- Co5Ni2Si2Ge2 [P3m1, No. 156]: revTPSS density of electronic states g(E) within roughly 0.4 eV on either side of the Fermi level 0.806 states/eV per atom, spin polarisation near the Fermi level -22.90 %, maximum spin magnetic moment on a single atom 1.165 μ_B